Relaxed structures from a DFT study of SiH3Cl adsorbed on Si-terminated NbSi2(10-12) precovered with 5.2 I per nm²

They can include metastable forms and reference structures, such as a clean host or a free molecule. Learned potentials proposed many of the starting structures, and made any amorphous part.

A slab (ClH3I8Nb27Si61), relaxed in rev-vdW-DF2 with the first 45 atoms held:
100
Lattice="14.3393 0 0 -4.658 10.7008 0 0 0 25" pbc="T T F"
Si 10.837 1.617 6
Si 6.56 2.243 6.037
Si -0.275 5.184 6
Si 9.787 5.81 6.037
Si 2.952 8.751 6
Si -1.325 9.377 6.037
Si 13.782 0.504 6.487
Si 2.67 4.071 6.487
Si 5.897 7.638 6.487
Nb 8.364 0.541 6.881
Si 4.105 1.081 6.863
Nb 11.592 4.108 6.881
Si 7.332 4.648 6.863
Nb 0.479 7.674 6.881
Si 10.559 8.215 6.863
Nb 0.284 2.986 7.313
Nb 3.511 6.553 7.313
Nb 6.738 10.12 7.313
Nb 1.702 0.082 7.744
Nb 4.929 3.648 7.744
Nb 8.156 7.215 7.744
Si 9.119 3.031 7.763
Si -1.993 6.598 7.763
Si 1.234 10.165 7.763
Si 12.238 1.901 8.138
Si 1.126 5.468 8.138
Si 4.353 9.035 8.138
Si 6.803 2.023 8.588
Si 2.526 2.649 8.626
Si 10.03 5.59 8.588
Si 5.753 6.216 8.626
Si -1.082 9.157 8.588
Si 8.981 9.783 8.626
Si 9.748 0.911 9.076
Si -1.364 4.478 9.076
Si 1.863 8.045 9.076
Nb 4.331 0.947 9.47
Si 0.071 1.487 9.451
Nb 7.558 4.514 9.47
Si 3.298 5.054 9.451
Nb 10.785 8.081 9.47
Si 6.525 8.621 9.451
Nb 10.589 3.393 9.901
Nb -0.523 6.96 9.901
Nb 2.704 10.526 9.901
Nb 12.017 0.507 10.286
Si 5.094 3.433 10.323
Nb 0.9 4.07 10.287
Si 8.324 7 10.323
Nb 4.122 7.627 10.28
Si -2.792 10.567 10.326
Si 8.224 2.294 10.705
Si 11.45 5.866 10.704
Si 0.338 9.43 10.708
Si 12.84 3.074 11.148
Si 1.726 6.638 11.149
Si 4.943 10.173 11.113
Si 2.689 2.411 11.238
Si 5.914 5.978 11.238
Si 9.14 9.542 11.234
Si 5.724 1.312 11.74
Si 8.964 4.879 11.745
Si -2.15 8.443 11.749
Nb 0.275 1.389 11.993
Nb 3.502 4.953 11.991
Nb 6.73 8.515 12
Si 10.489 1.867 12.181
Si -0.64 5.427 12.175
Si 2.603 8.995 12.188
Nb 3.346 0.207 12.442
Nb 6.578 3.774 12.437
Nb 9.805 7.34 12.438
Nb 11.234 4.384 12.841
Nb 0.118 7.946 12.846
Si 12.308 0.388 12.909
Nb 7.987 0.833 12.859
Si 1.158 3.927 12.907
Si 4.374 7.447 12.908
Si 4.217 2.759 13.11
Si 7.449 6.318 13.106
Si -3.678 9.886 13.111
Si 8.915 3.131 13.514
Si -2.205 6.687 13.516
Si 5.35 10.113 13.517
Si 1.02 10.242 13.512
Si -1.086 2.921 13.739
Si 2.067 6.392 13.731
I 3.148 1.525 15.108
I 6.395 5.067 15.121
I 9.568 8.651 15.123
I 6.904 0.512 15.575
I 10.171 4.026 15.564
I -0.97 7.609 15.563
H 4.292 8.293 15.575
I -0.661 2.277 16.172
I 2.472 5.683 16.183
Cl 6.044 10.213 16.796
Si 4.795 8.541 16.951
H 5.632 7.416 17.445
H 3.701 8.864 17.902

A slab (ClH3I8Nb27Si61), relaxed in rev-vdW-DF2 with the first 45 atoms held:
100
Lattice="14.3393 0 0 -4.658 10.7008 0 0 0 25" pbc="T T F"
Si 10.837 1.617 6
Si 6.56 2.243 6.037
Si -0.275 5.184 6
Si 9.787 5.81 6.037
Si 2.952 8.751 6
Si -1.325 9.377 6.037
Si 13.782 0.504 6.487
Si 2.67 4.071 6.487
Si 5.897 7.638 6.487
Nb 8.364 0.541 6.881
Si 4.105 1.081 6.863
Nb 11.592 4.108 6.881
Si 7.332 4.648 6.863
Nb 0.479 7.674 6.881
Si 10.559 8.215 6.863
Nb 0.284 2.986 7.313
Nb 3.511 6.553 7.313
Nb 6.738 10.12 7.313
Nb 1.702 0.082 7.744
Nb 4.929 3.648 7.744
Nb 8.156 7.215 7.744
Si 9.119 3.031 7.763
Si -1.993 6.598 7.763
Si 1.234 10.165 7.763
Si 12.238 1.901 8.138
Si 1.126 5.468 8.138
Si 4.353 9.035 8.138
Si 6.803 2.023 8.588
Si 2.526 2.649 8.626
Si 10.03 5.59 8.588
Si 5.753 6.216 8.626
Si -1.082 9.157 8.588
Si 8.981 9.783 8.626
Si 9.748 0.911 9.076
Si -1.364 4.478 9.076
Si 1.863 8.045 9.076
Nb 4.331 0.947 9.47
Si 0.071 1.487 9.451
Nb 7.558 4.514 9.47
Si 3.298 5.054 9.451
Nb 10.785 8.081 9.47
Si 6.525 8.621 9.451
Nb 10.589 3.393 9.901
Nb -0.523 6.96 9.901
Nb 2.704 10.526 9.901
Nb 12.01 0.498 10.286
Si 5.09 3.442 10.333
Nb 0.893 4.073 10.28
Si 8.313 6.985 10.328
Nb 4.123 7.632 10.291
Si -2.793 10.566 10.331
Si 8.223 2.292 10.731
Si 11.446 5.865 10.701
Si 0.337 9.431 10.706
Si 12.836 3.064 11.145
Si 1.724 6.639 11.147
Si 2.671 2.406 11.212
Si 5.918 5.984 11.243
Si 9.138 9.541 11.238
Si 4.952 10.195 11.152
Si 5.743 1.298 11.739
Si 8.963 4.857 11.724
Si -2.159 8.45 11.745
Nb 0.27 1.384 11.998
Nb 3.495 4.946 11.994
Nb 6.73 8.503 11.994
Si 10.46 1.86 12.199
Si -0.639 5.416 12.185
Si 2.587 8.984 12.183
Nb 3.353 0.212 12.447
Nb 9.788 7.336 12.434
Nb 6.542 3.773 12.54
Nb 11.226 4.386 12.826
Nb 0.11 7.95 12.833
Si 12.266 0.346 12.902
Nb 8.017 0.798 12.855
Si 1.152 3.898 12.901
Si 4.377 7.468 12.913
Si 4.179 2.747 13.092
Si -3.675 9.884 13.112
Si 7.454 6.303 13.178
Si -2.208 6.69 13.501
Si 1.03 10.243 13.525
Si 8.874 3.127 13.558
Si -1.141 2.874 13.727
Si 2.049 6.396 13.732
Si 5.35 10.002 13.736
H 5.901 3.171 14.208
Si 6.213 4.898 14.83
H 7.115 6.376 14.816
I 3.157 1.54 15.126
I 9.589 8.644 15.105
H 4.954 5.607 15.172
I 10.164 4.15 15.518
I -0.991 7.63 15.547
I 6.942 0.389 15.575
I -0.733 2.224 16.155
I 2.376 5.757 16.183
I 5.764 9.293 16.151
Cl 6.835 4.239 16.707

A slab (ClH3I8Nb27Si61), relaxed in rev-vdW-DF2 with the first 45 atoms held:
100
Lattice="14.3393 0 0 -4.658 10.7008 0 0 0 25" pbc="T T F"
Si 10.837 1.617 6
Si 6.56 2.243 6.037
Si -0.275 5.184 6
Si 9.787 5.81 6.037
Si 2.952 8.751 6
Si -1.325 9.377 6.037
Si 13.782 0.504 6.487
Si 2.67 4.071 6.487
Si 5.897 7.638 6.487
Nb 8.364 0.541 6.881
Si 4.105 1.081 6.863
Nb 11.592 4.108 6.881
Si 7.332 4.648 6.863
Nb 0.479 7.674 6.881
Si 10.559 8.215 6.863
Nb 0.284 2.986 7.313
Nb 3.511 6.553 7.313
Nb 6.738 10.12 7.313
Nb 1.702 0.082 7.744
Nb 4.929 3.648 7.744
Nb 8.156 7.215 7.744
Si 9.119 3.031 7.763
Si -1.993 6.598 7.763
Si 1.234 10.165 7.763
Si 12.238 1.901 8.138
Si 1.126 5.468 8.138
Si 4.353 9.035 8.138
Si 6.803 2.023 8.588
Si 2.526 2.649 8.626
Si 10.03 5.59 8.588
Si 5.753 6.216 8.626
Si -1.082 9.157 8.588
Si 8.981 9.783 8.626
Si 9.748 0.911 9.076
Si -1.364 4.478 9.076
Si 1.863 8.045 9.076
Nb 4.331 0.947 9.47
Si 0.071 1.487 9.451
Nb 7.558 4.514 9.47
Si 3.298 5.054 9.451
Nb 10.785 8.081 9.47
Si 6.525 8.621 9.451
Nb 10.589 3.393 9.901
Nb -0.523 6.96 9.901
Nb 2.704 10.526 9.901
Nb 12.008 0.494 10.281
Si 5.093 3.434 10.327
Nb 0.903 4.073 10.287
Si 8.324 7.002 10.323
Nb 4.127 7.636 10.287
Si -2.787 10.566 10.323
Si 8.22 2.297 10.706
Si 11.453 5.86 10.709
Si 0.34 9.432 10.704
Si 12.834 3.057 11.118
Si 1.724 6.634 11.15
Si 4.951 10.199 11.146
Si 2.686 2.413 11.24
Si 5.915 5.976 11.239
Si 9.145 9.547 11.238
Si 5.737 1.31 11.749
Si 8.955 4.879 11.742
Si -2.146 8.446 11.744
Nb 0.278 1.384 11.997
Nb 3.506 4.958 11.993
Nb 6.733 8.523 11.994
Si 10.484 1.86 12.176
Si -0.619 5.423 12.19
Si 2.589 8.988 12.177
Nb 3.355 0.206 12.436
Nb 6.578 3.774 12.44
Nb 9.806 7.344 12.437
Nb 8.007 0.811 12.842
Nb 0.123 7.95 12.84
Si 12.246 0.308 12.908
Si 1.183 3.922 12.913
Nb 11.214 4.394 12.865
Si 4.398 7.499 12.906
Si 4.211 2.755 13.112
Si 7.445 6.327 13.11
Si -3.654 9.887 13.104
Si 13.095 2.801 13.52
Si 8.909 3.106 13.514
Si -2.195 6.694 13.511
Si 1.026 10.253 13.514
Si 2.172 6.521 13.734
Si 5.312 9.988 13.738
I 3.141 1.503 15.135
I 6.389 5.088 15.111
I 9.63 8.656 15.116
I 6.931 0.458 15.561
H 0.273 4.005 15.639
I 10.133 4.042 15.588
I -0.936 7.594 15.566
I 2.683 6.097 16.22
I 5.79 9.402 16.175
Cl 13.322 1.641 16.658
Si 0.009 3.432 16.984
H 1.258 3.103 17.715
H -0.874 4.324 17.784

A slab (ClH3I8Nb27Si61), relaxed in rev-vdW-DF2 with the first 45 atoms held:
100
Lattice="14.3393 0 0 -4.658 10.7008 0 0 0 25" pbc="T T F"
Si 10.837 1.617 6
Si 6.56 2.243 6.037
Si -0.275 5.184 6
Si 9.787 5.81 6.037
Si 2.952 8.751 6
Si -1.325 9.377 6.037
Si 13.782 0.504 6.487
Si 2.67 4.071 6.487
Si 5.897 7.638 6.487
Nb 8.364 0.541 6.881
Si 4.105 1.081 6.863
Nb 11.592 4.108 6.881
Si 7.332 4.648 6.863
Nb 0.479 7.674 6.881
Si 10.559 8.215 6.863
Nb 0.284 2.986 7.313
Nb 3.511 6.553 7.313
Nb 6.738 10.12 7.313
Nb 1.702 0.082 7.744
Nb 4.929 3.648 7.744
Nb 8.156 7.215 7.744
Si 9.119 3.031 7.763
Si -1.993 6.598 7.763
Si 1.234 10.165 7.763
Si 12.238 1.901 8.138
Si 1.126 5.468 8.138
Si 4.353 9.035 8.138
Si 6.803 2.023 8.588
Si 2.526 2.649 8.626
Si 10.03 5.59 8.588
Si 5.753 6.216 8.626
Si -1.082 9.157 8.588
Si 8.981 9.783 8.626
Si 9.748 0.911 9.076
Si -1.364 4.478 9.076
Si 1.863 8.045 9.076
Nb 4.331 0.947 9.47
Si 0.071 1.487 9.451
Nb 7.558 4.514 9.47
Si 3.298 5.054 9.451
Nb 10.785 8.081 9.47
Si 6.525 8.621 9.451
Nb 10.589 3.393 9.901
Nb -0.523 6.96 9.901
Nb 2.704 10.526 9.901
Nb 12.014 0.496 10.299
Si 5.089 3.447 10.315
Nb 0.89 4.065 10.291
Si 8.331 7.007 10.337
Nb 4.125 7.649 10.309
Si -2.816 10.569 10.32
Si 8.231 2.299 10.701
Si 11.452 5.859 10.706
Si 0.33 9.432 10.68
Si 12.837 3.039 11.135
Si 5.925 5.989 11.145
Si 1.741 6.611 11.149
Si 2.648 2.396 11.21
Si 4.955 10.209 11.153
Si 9.144 9.547 11.309
Si 8.968 4.855 11.643
Si 5.762 1.277 11.718
Si -2.171 8.462 11.696
Nb 0.277 1.376 12.017
Nb 6.731 8.522 12.013
Nb 3.55 4.97 12.129
Si 2.544 9.028 12.131
Si 10.508 1.833 12.22
Si -0.604 5.416 12.188
Nb 3.322 0.189 12.409
Nb 6.557 3.773 12.383
Nb 9.8 7.256 12.507
Nb 0.112 7.974 12.802
Si 12.297 0.345 12.942
Nb 8.011 0.826 12.859
Si 1.186 3.937 12.93
Nb 11.198 4.413 12.872
Si 4.361 7.66 12.942
Si 4.2 2.634 13.016
Si 7.389 6.271 13.014
Si -3.718 9.816 13.26
Si -2.147 6.762 13.442
Si 8.879 3.183 13.461
Si 0.995 10.267 13.51
Si -1.099 2.976 13.723
Si 2.186 6.702 13.77
Si 5.364 10.061 13.775
H 9.421 7.07 14.428
I 5.251 4.997 14.644
H 11.293 4.319 14.721
Si 10.185 5.686 14.851
I 3.115 1.499 15.078
I -0.981 7.727 15.492
I 6.912 0.427 15.556
I 9.909 9.79 15.699
Cl 8.558 4.655 15.851
H 10.828 6.24 16.069
I -0.786 2.873 16.233
I 5.837 9.467 16.193
I 2.443 6.388 16.309

A slab (ClH3I8Nb27Si61), relaxed in rev-vdW-DF2 with the first 45 atoms held:
100
Lattice="14.3393 0 0 -4.658 10.7008 0 0 0 25" pbc="T T F"
Si 10.837 1.617 6
Si 6.56 2.243 6.037
Si -0.275 5.184 6
Si 9.787 5.81 6.037
Si 2.952 8.751 6
Si -1.325 9.377 6.037
Si 13.782 0.504 6.487
Si 2.67 4.071 6.487
Si 5.897 7.638 6.487
Nb 8.364 0.541 6.881
Si 4.105 1.081 6.863
Nb 11.592 4.108 6.881
Si 7.332 4.648 6.863
Nb 0.479 7.674 6.881
Si 10.559 8.215 6.863
Nb 0.284 2.986 7.313
Nb 3.511 6.553 7.313
Nb 6.738 10.12 7.313
Nb 1.702 0.082 7.744
Nb 4.929 3.648 7.744
Nb 8.156 7.215 7.744
Si 9.119 3.031 7.763
Si -1.993 6.598 7.763
Si 1.234 10.165 7.763
Si 12.238 1.901 8.138
Si 1.126 5.468 8.138
Si 4.353 9.035 8.138
Si 6.803 2.023 8.588
Si 2.526 2.649 8.626
Si 10.03 5.59 8.588
Si 5.753 6.216 8.626
Si -1.082 9.157 8.588
Si 8.981 9.783 8.626
Si 9.748 0.911 9.076
Si -1.364 4.478 9.076
Si 1.863 8.045 9.076
Nb 4.331 0.947 9.47
Si 0.071 1.487 9.451
Nb 7.558 4.514 9.47
Si 3.298 5.054 9.451
Nb 10.785 8.081 9.47
Si 6.525 8.621 9.451
Nb 10.589 3.393 9.901
Nb -0.523 6.96 9.901
Nb 2.704 10.526 9.901
Nb 12.012 0.503 10.288
Si 5.098 3.432 10.323
Nb 0.896 4.061 10.281
Si 8.32 7 10.326
Nb 4.13 7.64 10.286
Si -2.79 10.568 10.324
Si 8.224 2.298 10.705
Si 11.448 5.863 10.706
Si 0.34 9.427 10.706
Si 12.837 3.068 11.148
Si 1.718 6.613 11.114
Si 4.954 10.205 11.149
Si 2.688 2.411 11.239
Si 5.912 5.977 11.237
Si 9.143 9.545 11.241
Si 5.739 1.309 11.746
Si 8.963 4.875 11.749
Si -2.16 8.445 11.742
Nb 0.277 1.389 11.994
Nb 3.506 4.947 11.998
Nb 6.73 8.522 11.993
Si 10.472 1.858 12.175
Si -0.631 5.427 12.181
Si 2.605 8.996 12.185
Nb 3.352 0.207 12.437
Nb 6.58 3.773 12.436
Nb 9.802 7.34 12.442
Nb 8.008 0.815 12.841
Nb 11.232 4.378 12.84
Si 12.277 0.369 12.911
Si 1.144 3.889 12.91
Si 4.415 7.508 12.911
Nb 0.1 7.964 12.862
Si 4.229 2.75 13.103
Si 7.436 6.319 13.108
Si -3.667 9.895 13.112
Si 8.909 3.118 13.516
Si 2.069 6.474 13.512
Si -2.206 6.673 13.517
Si 1.031 10.261 13.516
Si -1.123 2.876 13.739
Si 5.382 10.064 13.737
I 3.179 1.511 15.12
I 6.363 5.071 15.136
I 9.614 8.661 15.112
I 6.949 0.45 15.567
I 10.157 4.026 15.56
I -0.976 7.59 15.583
I -0.647 2.311 16.182
H 2.739 4.699 16.174
H 3.062 7.125 16.228
I 5.82 9.444 16.179
Si 2.998 5.88 17.046
H 4.253 5.697 17.823
Cl 1.426 6.056 18.382

A slab (ClH3I8Nb27Si61), relaxed in rev-vdW-DF2 with the first 45 atoms held:
100
Lattice="14.3393 0 0 -4.658 10.7008 0 0 0 25" pbc="T T F"
Si 10.837 1.617 6
Si 6.56 2.243 6.037
Si -0.275 5.184 6
Si 9.787 5.81 6.037
Si 2.952 8.751 6
Si -1.325 9.377 6.037
Si 13.782 0.504 6.487
Si 2.67 4.071 6.487
Si 5.897 7.638 6.487
Nb 8.364 0.541 6.881
Si 4.105 1.081 6.863
Nb 11.592 4.108 6.881
Si 7.332 4.648 6.863
Nb 0.479 7.674 6.881
Si 10.559 8.215 6.863
Nb 0.284 2.986 7.313
Nb 3.511 6.553 7.313
Nb 6.738 10.12 7.313
Nb 1.702 0.082 7.744
Nb 4.929 3.648 7.744
Nb 8.156 7.215 7.744
Si 9.119 3.031 7.763
Si -1.993 6.598 7.763
Si 1.234 10.165 7.763
Si 12.238 1.901 8.138
Si 1.126 5.468 8.138
Si 4.353 9.035 8.138
Si 6.803 2.023 8.588
Si 2.526 2.649 8.626
Si 10.03 5.59 8.588
Si 5.753 6.216 8.626
Si -1.082 9.157 8.588
Si 8.981 9.783 8.626
Si 9.748 0.911 9.076
Si -1.364 4.478 9.076
Si 1.863 8.045 9.076
Nb 4.331 0.947 9.47
Si 0.071 1.487 9.451
Nb 7.558 4.514 9.47
Si 3.298 5.054 9.451
Nb 10.785 8.081 9.47
Si 6.525 8.621 9.451
Nb 10.589 3.393 9.901
Nb -0.523 6.96 9.901
Nb 2.704 10.526 9.901
Nb 12.008 0.488 10.279
Si 5.093 3.429 10.325
Nb 0.904 4.078 10.287
Si 8.316 6.997 10.314
Nb 4.131 7.638 10.283
Si -2.796 10.58 10.346
Si 8.225 2.294 10.71
Si 11.451 5.861 10.692
Si 0.339 9.435 10.707
Si 12.829 2.989 11.088
Si 1.742 6.644 11.14
Si 4.952 10.208 11.148
Si 5.917 5.972 11.228
Si 9.131 9.538 11.247
Si 2.677 2.405 11.256
Si 5.743 1.306 11.742
Si 8.93 4.867 11.721
Si -2.118 8.424 11.71
Nb 3.515 4.965 11.999
Nb 6.722 8.507 11.982
Si -0.608 5.491 12.123
Nb 0.249 1.386 12.195
Si 10.503 1.864 12.201
Si 2.598 8.987 12.16
Nb 3.363 0.19 12.449
Nb 6.572 3.77 12.44
Nb 9.815 7.319 12.405
Nb 8.01 0.802 12.844
Nb 11.172 4.431 12.85
Nb 0.136 7.95 12.845
Si 12.228 0.255 12.9
Si 1.255 3.986 12.909
Si 4.413 7.516 12.902
Si 4.229 2.747 13.103
Si 7.452 6.323 13.097
Si -3.615 9.789 13.092
Si -1.018 3.353 13.441
Si 8.903 3.095 13.507
Si -2.189 6.701 13.509
Si 1.059 10.244 13.516
Si 2.224 6.592 13.748
Si 5.328 9.976 13.736
H 0.755 1.449 14.071
I 6.427 5.091 15.109
I 9.654 8.485 15.094
I 3.353 1.46 15.18
Si -0.363 1.499 15.264
H 12.497 1.345 15.42
I 7.013 0.371 15.577
I 10.185 4.006 15.574
I -0.909 7.561 15.568
H 0.327 0.46 16.074
I 2.718 6.122 16.201
I 5.841 9.394 16.176
Cl 0.135 3.283 16.264

A slab (I8Nb27Si60), relaxed in rev-vdW-DF2 with the first 45 atoms held:
95
Lattice="14.3393 0 0 -4.658 10.7008 0 0 0 25" pbc="T T F"
Si 10.837 1.617 6
Si 6.56 2.243 6.037
Si -0.275 5.184 6
Si 9.787 5.81 6.037
Si 2.952 8.751 6
Si -1.325 9.377 6.037
Si 13.782 0.504 6.487
Si 2.67 4.071 6.487
Si 5.897 7.638 6.487
Nb 8.364 0.541 6.881
Si 4.105 1.081 6.863
Nb 11.592 4.108 6.881
Si 7.332 4.648 6.863
Nb 0.479 7.674 6.881
Si 10.559 8.215 6.863
Nb 0.284 2.986 7.313
Nb 3.511 6.553 7.313
Nb 6.738 10.12 7.313
Nb 1.702 0.082 7.744
Nb 4.929 3.648 7.744
Nb 8.156 7.215 7.744
Si 9.119 3.031 7.763
Si -1.993 6.598 7.763
Si 1.234 10.165 7.763
Si 12.238 1.901 8.138
Si 1.126 5.468 8.138
Si 4.353 9.035 8.138
Si 6.803 2.023 8.588
Si 2.526 2.649 8.626
Si 10.03 5.59 8.588
Si 5.753 6.216 8.626
Si -1.082 9.157 8.588
Si 8.981 9.783 8.626
Si 9.748 0.911 9.076
Si -1.364 4.478 9.076
Si 1.863 8.045 9.076
Nb 4.331 0.947 9.47
Si 0.071 1.487 9.451
Nb 7.558 4.514 9.47
Si 3.298 5.054 9.451
Nb 10.785 8.081 9.47
Si 6.525 8.621 9.451
Nb 10.589 3.393 9.901
Nb -0.523 6.96 9.901
Nb 2.704 10.526 9.901
Nb 12.015 0.505 10.285
Si 5.095 3.434 10.323
Nb 0.9 4.069 10.288
Si 8.325 7 10.322
Nb 4.123 7.628 10.281
Si -2.792 10.567 10.326
Si 8.226 2.292 10.707
Si 11.451 5.866 10.703
Si 0.336 9.431 10.706
Si 12.839 3.071 11.148
Si 1.725 6.635 11.147
Si 4.945 10.182 11.123
Si 2.688 2.411 11.24
Si 5.914 5.979 11.239
Si 9.14 9.543 11.237
Si 5.725 1.312 11.742
Si 8.967 4.876 11.743
Si -2.15 8.443 11.749
Nb 0.276 1.388 11.992
Nb 3.503 4.955 11.993
Nb 6.733 8.514 11.999
Si 10.489 1.862 12.185
Si -0.64 5.425 12.175
Si 2.597 8.995 12.18
Nb 3.347 0.206 12.442
Nb 6.578 3.775 12.438
Nb 9.807 7.339 12.435
Nb 11.234 4.384 12.838
Nb 0.119 7.945 12.841
Si 12.298 0.373 12.906
Nb 7.985 0.831 12.866
Si 1.16 3.93 12.909
Si 4.365 7.454 12.911
Si 4.217 2.761 13.111
Si 7.457 6.314 13.101
Si -3.677 9.886 13.111
Si 8.915 3.13 13.515
Si -2.203 6.685 13.514
Si 5.29 10.026 13.526
Si 1.02 10.239 13.515
Si -1.084 2.918 13.735
Si 2.086 6.421 13.736
I 3.151 1.529 15.11
I 6.397 5.086 15.118
I 9.583 8.641 15.126
I 6.9 0.469 15.588
I 10.17 4.04 15.561
I -0.961 7.595 15.559
I -0.669 2.267 16.169
I 2.544 5.814 16.174
